Task: estimate the DFT-r2SCAN result for orthorhombic Hg$_4$MgSe$_4$Te [No. 44].
Answer: formation energy -0.44 eV per atom

Q: What does SevenNet-0 (machine-learned potential) give for triclinic Ge$_4$S$_5$O$_3$ [No. 1]?
A: The formation energy is -0.74 eV per atom.

Q: What does AM05+SOC give for cubic LiMgZrAu [No. 216]?
A: The formation energy is -0.39 eV per atom.

Task: estimate the r²SCAN+rVV10 result for trigonal Al$_3$P$_2$As [No. 156] (remark: doubtful: it includes the strain energy of another functional's geometry).
Answer: formation energy -0.68 eV per atom

Q: What does rVV10 give for monoclinic ZrNbSe$_2$Te$_2$ [No. 10]?
A: The formation energy is -0.80 eV per atom.

Q: What does PET-OMAD-S (machine-learned potential) give for orthorhombic ordered VGe$_{0.5}$Sn$_{0.5}$ [No. 25]?
A: The formation energy is 0.15 eV per atom.

Q: What does MS1 give for orthorhombic strontium zincate [No. 62] (remark: doubtful: it includes the strain energy of another functional's geometry)?
A: The formation energy is -2.15 eV per atom.

Q: What does DFT-HSE06 give for cubic TiRu$_4$Pt [No. 216] (remark: doubtful: it includes the strain energy of another functional's geometry)?
A: The formation energy is 0.14 eV per atom.